First-principles data

Formula, Symmetry, Case, Functional, Remark, Result, measured
F₃O₄PSn₃, "R3, #146", -0.8% uniaxial strain along [1-100], GGA-PBE, doubtful, hole effective mass mh* harmonically averaged over directions 3.779 m_0, -
GeSSe₇Sn₃, -, 2D sheet, HSE06+D3(BJ), doubtful, E_vac − E_CBM 5.2 eV, -
Br₃Cs₂Rb, "I4/mmm, #139", on the lattice of Cs2RbCl3, HSE06@PBE, -, theoretical VBM–CBM gap 5.6 eV, -
MnZn3, Pm-3m, -, BLYP, not the ground state, lowest zone-center optical phonon frequency (negative if imaginary) 172.3 cm^-1, -
Al₅AuW₂, "P4/mmm, #123", -, EAM (force field), -, lowest zone-center optical phonon frequency (negative if imaginary) 58.62 cm^-1, -
zinc-blende GaN, F-43m, +1.5% uniaxial strain along [111], GGA-PBE, -, theoretical VBM–CBM gap 1.4 eV, "unstrained GaN (zincblende, F-43m): band gap 3.3 eV (low temperature)"
Ag₃Cu₃Sn₂, "Pm, #6", -1% biaxial strain in the (100) plane, GGA-PBE, -, mean atomic volume 17 Å^3/atom, -
Cd₄Hg₂SSe₅, "P3m1, #156", -0.5% uniaxial strain along [0001], r2SCAN meta-GGA, -, mean transverse strain ε_trans 0.159 %, -